Task: estimate the LDA (VWN) result for NbO2 in I41/amd (remark: doubtful: it includes the strain energy of another functional's geometry).
Answer: energy relative to the I41/a phase 16.31 meV per atom

Q: What does PBEsol give for Cu2ZnO4 in I41/amd?
A: The energy relative to the I41/a phase is -9.33 meV per atom.